Calculations on Li5Ni3N3 (P-62m) with r²SCAN yield a shear modulus of 51 GPa and a Young's modulus of 126 GPa.